r²SCAN gives Na2ThP2 (space group P-3m1, #164) (ε = +4.5% along [0001], all other strain components zero) a static dielectric constant of 21.4.

LDA gives ZnAlBO4 (space group I-4, #82) ((001) in-plane biaxial strain of -1.6%) a volume of 9.8 Å³/atom.